Calculated properties

formula & symmetry & method & remark & highest optical phonon frequency at Γ [cm-1] \\
\hline
YbCd2Sb2 & P-3m1 & DFT-PBEsol & without LO-TO splitting & 139 \\